r2SCAN meta-GGA gives Pt3Pd2Ti3 (space group Immm) a number of 3d electrons per titanium atom in filled states of 2.8, a Ti 3d-band center vs. E_F (occupied states) of -2.69 eV, a number of 4d electrons per palladium atom in filled states of 9.2, a Pd 4d-band center vs. E_F (occupied states) of -3.49 eV, a number of 5d electrons per platinum atom in filled states of 8.9 and a Pt 5d-band center vs. E_F (occupied states) of -4.11 eV.

r2SCAN+rVV10 predicts that BiAg2Sr2As (space group P-6m2) has a number of 4s electrons per arsenic atom in filled states of 1.8, an As 4s-band center vs. E_F (occupied states) of -11.25 eV, a number of 4p electrons per arsenic atom in filled states of 4.6 and an As 4p-band center vs. E_F (occupied states) of -2.86 eV.

r2SCAN meta-GGA gives ZnPt6Ba2P (space group R-3m) a number of 3p electrons per phosphorus atom in filled states of 3.7 and a P 3p-band center vs. E_F (occupied states) of -5.32 eV.

r2SCAN meta-GGA predicts that GaMo2Nb6 (space group P-3m1) has a number of 4d electrons per niobium atom in filled states of 4.2, a Nb 4d-band center vs. E_F (occupied states) of -1.98 eV, a number of 4d electrons per molybdenum atom in filled states of 5.3, a Mo 4d-band center vs. E_F (occupied states) of -2.06 eV, a number of 4s electrons per gallium atom in filled states of 1.1 and a Ga 4s-band center vs. E_F (occupied states) of -7.14 eV.